Calculated properties

crystal & space group & case & functional & remark & result \\
\hline
SrRuIrGa2 & I-4m2 & (100) surface, 8.5 Å film & HSE03 & - & vacuum work function 3.85 eV \\
BeZn$_2$Te$_3$ & Imm2 & (1 0 0) surface, 6.3-Å-thick slab & PBEsol+D3 & doubtful: it includes the strain energy of another functional's geometry & E$_{surf}$ 0.63 J m⁻² \\
AuSr$_2$N & R$\bar{3}$m, rhombohedral & (11$\bar{2}$0) surface plane, 7.6 Å thin film & vdW-DF2 & - & electron affinity 2.91 eV \\
TaMoRuCo$_5$ & Amm2 & - & SOGGA & - & DOS within ~0.4 eV of E$_F$ 0.971 states/eV per atom \\
LaAu2GaSn & P4/nmm & (100) surface, 9.1 Å film & optB88-vdW & - & DOS within ~0.2 eV of E$_F$ 0.651 states/eV per atom \\
Nb$_4$InGaC$_2$ & P-6m2 & neutral vacancy on the carbon sublattice (V$_{\mathrm{C}}$), 32-atom simulation cell, with respect to the elemental phases & DFT-r2SCAN & - & formation energy E$_f$ 2.70 eV \\
hexagonal Nb$_5$Ge$_3$ & - & neutral oxygen interstitial (O$_{\mathrm{i}}$), 32-atom host supercell, Ge-rich regime & LAK & doubtful: it includes the strain energy of another functional's geometry & formation energy E$_f$ -3.88 eV \\
LaCuS$_2$ & P2$_1$/c & iodine substituting for sulfur (I$_{\mathrm{S}}$) (3-fold site), 1-in-16 replacement & DFT-HSE06 & - & calculated largest energy gap near the Fermi level 1.889 eV; calculated E$_{LUMO}$ − E$_{HOMO}$ 0.000 eV \\
Fe$_4$RuSi$_7$ & Amm2 & distant pair & HLE17 & - & DOS within ~0.4 eV of E$_F$ 0.597 states/eV per atom \\
Cd$_4$SSe$_3$ & C2/m & - & DFT-HSE06 & doubtful: the average over energy may be far from the value at the Fermi level itself, and can even change the other way & DOS within ~0.4 eV of E$_F$ 0.090 states/eV per atom \\
FeAsO4 & Pmn21 & - & DFT-PBEsol & not the ground state & unit cell dimension a 5.818 Å; cell parameter along the b axis 4.908 Å; cell parameter along the c axis 4.705 Å \\
W$_4$ZrTiMo$_2$S$_{16}$ & Amm2 & - & OFR2 & - & DOS within ~0.4 eV of E$_F$ 0.273 states/eV per atom \\
Cd$_6$Se$_5$Te & P31m & (10-10) surface, 6.5-Å-thick slab & DFT-HSE06 & - & ionisation energy 6.25 eV \\
CrCo5 & Cm & (010) surface, 4.9 Å film & vdW-DF2 & - & DOS within ~0.2 eV of E$_F$ 1.395 states/eV per atom; spin polarization near the Fermi level -36.49 %; largest local spin magnetic moment μ$_{spin}$ 1.648 Bohr magnetons \\
TaNb6Mo2 & C2/m & (100) surface, 9.7 Å film & MS1 & - & DOS within ~0.2 eV of E$_F$ 0.961 states/eV per atom \\
Na$_2$LiPSe$_4$ & I-4 & (1 0 0) surface, 10.7-Å-thick slab & AM05 & - & electron affinity 3.40 eV \\